Calculated properties

Formula	Symmetry	System	Theory	Remark	Result
gaseous OsI4⁻	-	quartet, anion of: osmium tetraiodide	PBE0-D3(BJ)//ωB97X-D3(BJ)	-	electronic energy of the sextet relative to the quartet 0.11 eV; electronic energy of the doublet relative to the quartet 0.25 eV
diamond-cubic Ge	Fd-3m	(N_Ge–O_i) defect complex, in its lowest form at each charge	r2SCAN	one charge would lose its carrier to a band	transition level above valence band (+1/0) -0.03 eV; pressure coefficient of the transition level's height above the valence band (+1/0) 37 meV/GPa; pressure coefficient of the transition level's depth below the conduction band (+1/0) 9 meV/GPa
amorphous In-Ga-Zn oxide (In:Ga:Zn = 1:3:6)	-	Ga atom (with a share of the trapped electrons; neighbours O at 1.84, 1.86 and 1.89 Å; nearest metal Ga at 2.74 Å; 1.43 Å from the defect) at an O vacancy (charge 0; the missing O was bonded to 2 Ga and 2 Zn; nearest metals Ga at 1.4 Å, Ga at 1.6 Å, Zn at 2.1 Å, Zn at 2.5 Å and Zn at 3.3 Å)	r2SCAN	such values missed their lab check; a learned potential made the glass	quadrupole coupling C_Q of ⁷¹Ga -5.6 MHz; field-gradient asymmetry η 0.66
the reaction cyclo[SiSiSi]* → SiSiSi* on Ru(10-15)	-	-	r2SCAN+rVV10//rev-vdW-DF2	the same calculation in rev-vdW-DF2 missed its lab check; an adsorbate's atoms are at most weakly bonded to each other	activation barrier from the adsorbed reactant 1.04 eV
α-Ga2O3	R-3c	interstitial Ti	G₀W₀@r2SCAN + r2SCAN relaxation energies	a lower state may be missing; the guest may have taken a host atom's site; less sure for a partly filled d or f shell; an unsure finite-size correction; a charge may not be stable; the host's gap may be too narrow; not converged with the cell's size; not checked against measurements	transition level above valence band (+4/+3) 3.58 eV
wurtzite Al0.75Sc0.25N:Ca (6.25% of cation sites) with compensating N vacancies (2.08% of N sites)	-	stress-free, one quasi-random Al33Sc12Ca3N47 cell, single domain	r2SCAN	not checked against measurements	elastic constant C11 274 GPa; elastic constant C12 133 GPa; elastic constant C13 105 GPa; elastic constant C33 191 GPa; elastic constant C44 96 GPa
gas-phase DEA channel Rh(NH3) + e⁻ → Rh⁻ + NH3	-	-	r2SCAN-D4//ωB97X-D3(BJ)	not checked against measurements; an atom's spin-orbit lowering may be too small	thermochemical threshold energy at 0 K -0.23 eV
the aqueous equilibrium [MoOCl(OH)3(H2O)]⁻ ⇌ [MoO2Cl(OH)2]²⁻ + H2O + H⁺	-	-	PBE0-D3(BJ)/SMD//B3LYP-D4 with 12 explicit outer waters	the same calculation in ωB97M-V/SMD missed its lab check; the method's mean absolute error on like measurements is 2.2 log units	pKa at 25 °C 8.5
amorphous oxide with a metal composition of In:Ga:Zn = 1:4:1	-	O atom (bonded to 1 In and 2 Ga; 3.65 Å from the defect) at interstitial H (charge -1; as a hydroxyl; nearest metals Ga at 2.4 Å, Zn at 2.6 Å, In at 2.8 Å, In at 2.9 Å and Ga at 3.2 Å)	LAK on r2SCAN geometries	such values missed their lab check; a learned potential made the glass; metals trap two of the electrons, and in HSE06 such forms are almost never as stable as charge +1	quadrupole coupling C_Q of ¹⁷O 4.30 MHz
freestanding (010)-oriented HfO2 thin film 4 cation layers thick, cut from the ferroelectric orthorhombic Pca2_1 phase	-	polar axis c, with 2 × (O replaced by 2 F) on each face per 26 Å² cell	r2SCAN on r2SCAN+rVV10 geometries	not checked against measurements; it may have no barrier to the lower form; only metastable	surface energy (mean of both faces, relative to the crystal and free HF and H2O at 0 K) -1.00 J/m²; energy relative to the bulk monoclinic (P21/c) phase and free HF and H2O at 0 K -348.2 meV per cation; energy change from the bare film (per O replaced by 2 F, taking up HF and giving off H2O, negative if favorable) -2.516 eV; magnitude of the difference between its faces' vacuum levels 2.32 eV
gaseous W(PF3)3⁺	-	doublet, cation of: tris(trifluorophosphine)tungsten	ωB97X-D3(BJ)	-	Hirshfeld charge on the W atom 0.42 e; least positive Hirshfeld charge on one trifluorophosphine ligand 0.16 e; most positive Hirshfeld charge on one trifluorophosphine ligand 0.22 e; Hirshfeld spin population on the W atom 0.75; lowest Hirshfeld spin population on one trifluorophosphine ligand 0.07; highest Hirshfeld spin population on one trifluorophosphine ligand 0.10
monoclinic (P21/c) ZrO2 with Ca on 3.12% of the cation sites and compensating vacancies on 1.56% of the O sites	-	clamped to the polar phase's (001) plane at -3% biaxial strain, in its own lowest orientation, one quasi-random Zr31CaO63 cell	r2SCAN+rVV10	-	effective coordination number of Ca 5.8; mean bond length of Ca 2.246 Å; effective coordination number of Zr 6.5; mean bond length of Zr 2.112 Å; effective coordination number of O 3.3; mean bond length of O 2.113 Å
gas-phase reaction Ru(tBu-amd)2(CO)2 → Ru(tBu-amd)(CO)2 + tBu-amd	-	tBu-amd: N,N'-di-tert-butylacetamidinato	a collision-limit estimate on ωB97M-V//PBE0-D3(BJ)	not checked against measurements	log10 of an upper bound on the high-pressure rate constant in s⁻¹ (200 °C) -11.8; log10 of an upper bound on the high-pressure rate constant in s⁻¹ (300 °C) -5.6; log10 of an upper bound on the high-pressure rate constant in s⁻¹ (400 °C) -1.3
Al(111) with 3.6 H per nm² on its terrace	-	etch step *AlH + *H → AlH2(g) (the Al is an adatom, and takes H from the terrace), 1.10 nm² cell	r2SCAN+rVV10	not checked against measurements; the open-shell product is less sure	overall barrier (largest rise from any state to a later one, desorption included) 2.47 eV
free pair of neutral chlorine and xenon atoms	-	lowest electronic state found, spin-unrestricted	scalar-relativistic ωB97M-V	unlike r2SCAN's	net number of unpaired spins (0.25 Å apart) 3; net number of unpaired spins (0.6 Å apart) 1
diffusion of the Mo vacancy along the coincidence interface of tetragonal MoSi2(110) with β-Si3N4(0001)	-	matched at 3:1 surface cells, rotated by 29.9°, Si3N4 strained by 3.1% and 2.8%	PBEsol	the same calculation in r2SCAN missed its lab check; an idealized interface	migration barrier (along [-111]) 3.33 eV; migration barrier (in the plane, perpendicular to [-111]) 3.33 eV; migration barrier in the easiest direction minus the bulk's -2.29 eV; migration barrier in the easiest direction minus the bulk's, plus the segregation energy -3.97 eV
Zr(NMe2)4 adsorbed on amorphous Al2O3 with 7.2 OH per nm²	-	coverage 0.45 per nm², reacted: ZrC8H25N4 (with H from the surface, on O)	RPBE-D3//r2SCAN+rVV10	not checked against measurements; one small patch, and a learned potential made the glass; the surface is metastable, as it has a lower form; other products may be lower	reactive adsorption energy from the gas (negative if exothermic) -2.49 eV
reaction Al(C2H5)2(acac)* → Al(C2H5)(acac)* + C2H5* on Al/Rh-terminated RhAl(110)	-	acac: acetylacetonate	harmonic transition-state theory on optB88-vdW//rev-vdW-DF2	the same calculation in rev-vdW-DF2 missed its lab check on barriers; DFT didn't follow the whole path	log10 of the forward rate constant in s⁻¹ (200 °C) 7.1; log10 of the forward rate constant in s⁻¹ (300 °C) 7.9; log10 of the forward rate constant in s⁻¹ (400 °C) 8.5; log10 of the backward rate constant in s⁻¹ (300 °C, per site at unit coverages) 4.6; log10 of the reaction probability per collision from the gas (300 °C) 0.0
free pair of neutral antimony and lead atoms	-	lowest electronic state found, relative to the separate atoms	scalar-relativistic CCSD(T)	not checked against measurements; lacks spin-orbit coupling, which matters here	interaction energy (2 Å apart) 3.109 eV; interaction energy (2.2 Å apart) -0.185 eV; interaction energy (2.4 Å apart) -1.534 eV
[MoF(OH)3(H2O)2]− in water	-	octahedral, quartet	B3LYP-D4/C-PCM with 12 explicit outer waters	-	mean bond length from Mo to F 2.085 Å; mean bond length from Mo to hydroxide 2.107 Å; mean bond length from Mo to water 2.200 Å; number of hydrogen bonds donated to the outer waters 7; number of hydrogen bonds accepted from the outer waters 8
bilayer of α-In2Se3-type In2S3 (fourfold side up) on α-In2Se3-type In2S3 (fourfold side down) sliding from AbBcA BaCcB to AbBcA CbAaC stacking	-	sites lettered from the bottom, anions in capitals	r2SCAN+rVV10	this method missed its lab check; a layer's own planes slip at some shifts, so it may keep its form only by symmetry	width of a shear domain wall (Frenkel-Kontorova model) 3.57 nm
R-type MoS2 homobilayer switching from AbA BcB to AbA CaC stacking by interlayer sliding	-	at +2% biaxial strain, sites lettered from the bottom, anions in capitals	r2SCAN+rVV10	this method missed its lab check	width of a shear domain wall (Frenkel-Kontorova model) 3.83 nm
polar orthorhombic (Pca21) ZrO2 with Mn on 9.38% of the cation sites and compensating vacancies on 4.69% of the O sites	-	stress-free, one quasi-random Zr29Mn3O61 cell, single domain, axis 1 the long one and 3 along the polarization as counted from fluorite	r2SCAN	not checked against measurements; a more distorted form of the stress-free polar phase is lower	elastic constant C44 62 GPa; elastic constant C55 64 GPa; elastic constant C66 80 GPa
wurtzite GaN co-doped with Sr (4.17% of cation sites) and Sn (4.17% of cation sites)	-	stress-free, one quasi-random Ga44Sr2Sn2N48 cell	r2SCAN+rVV10	-	effective coordination number of Ga 4.0; mean bond length of Ga 1.951 Å; effective coordination number of Sr 4.0; mean bond length of Sr 2.360 Å; effective coordination number of Sn 4.0; mean bond length of Sn 2.052 Å